Crystal; Space group; System; Functional; Remark; Result
gallium nitride; -; defect pair of a fluorine interstitial and silicon on the gallium site; HSE06; "Si_Ga–F_i(+2) can rearrange into a lower defect; shallow levels aren't counted"; highest stable charge 2 e
cubic NiAsSe; P213, No. 198; (110) surface, top layer half a layer of Se, then Ni2AsSe; r2SCAN; -; work function 5.14 eV
triclinic antimony thiophosphate; P-1, No. 2; antimony self-interstitial; r2SCAN+rVV10 with HSE06 band edges; further charges may be stable; "zero phonon line (hole capture at charge -1) 1.45 eV; relaxation energy (hole capture at charge -1) 0.45 eV; emission peak if radiative (hole capture at charge -1) 0.99 eV; emission width at 300 K (hole capture at charge -1) 0.38 eV"
monoclinic La4N2Se3; C2/c, No. 15; vacant nitrogen site, at the chemical potential limit most favorable to the defect; r2SCAN+rVV10 with HSE06 band edges; further charges may be stable; "formation energy with Fermi level at valence band top (charge +3) -4.06 eV; formation energy with Fermi level at valence band top (charge +2) -2.99 eV; formation energy with Fermi level at valence band top (charge +1) -0.90 eV"
tetragonal Ag2GaBO4; I-4, No. 82; silicon on the gallium site, in equilibrium with the host's decomposition products; r2SCAN with HSE06 band edges; -; formation energy with Fermi level in mid gap 0.12 eV
Tm4O4(BO3)Cl; P21/c; Eu on Tm's site, site 4e at 0.32 0.61 0.78; r2SCAN with HSE06 band edges; -; "unpaired electrons outside 4f shells (charge +1) 5; unpaired electrons outside 4f shells (charge 0) 6; unpaired electrons outside 4f shells (charge -1) 7; unpaired electrons outside 4f shells (charge -2) 8"
orthorhombic BaMgTe2; Pnma, No. 62; potassium on the barium site; r2SCAN+rVV10 with HSE06 band edges; further charges may be stable; "unpaired electrons (charge 0) 1; unpaired electrons (charge -1) 0.00"
zircon-type hafnium silicate; -; migration of the tin interstitial, net charge 0; r2SCAN; The lowest form's or the saddle's largest moves, in the smaller cell and then in HSE06, add up to over 0.8 Å, so HSE06's value is less sure; "migration barrier (along [0 0 1]) 0.30 eV; upper bound on the migration barrier (in all three dimensions) 1.37 eV"
anatase titanium dioxide; I41/amd, No. 141; defect pair of nitrogen on the oxygen site and fluorine on the oxygen site; HSE06; "F_O–N_O(+8) may not be converged; the host may rearrange around N_O(+7); N_O(+7) may not be converged"; binding energy (positive if they attract) (F_O(+1) + N_O(+7) → F_O–N_O(+8)) -1.38 eV
monoclinic Cd2AsCl2; P21/c, No. 14; vacant chlorine site, site 4e, (x, y, z) = (0.42, 0.2, 0.92), μ limit with the lowest defect E_form; r2SCAN+rVV10 with HSE06 band edges; -; "formation energy with Fermi level at valence band top (charge +1) 0.01 eV; formation energy with Fermi level at valence band top (charge -1) 1.97 eV"
hexagonal NaMo3Se3; P63/m, No. 176; (11-20) surface, top layer Se (out of MoSe), then Se, Mo (out of MoSe) and Mo; r2SCAN; -; tensile surface stress averaged over directions -0.2 N/m
trigonal LaScNi2Ga2; P-3m1, No. 164; (0001) surface, top layer half a layer of La, then NiGa; r2SCAN; -; surface energy 1.21 J/m2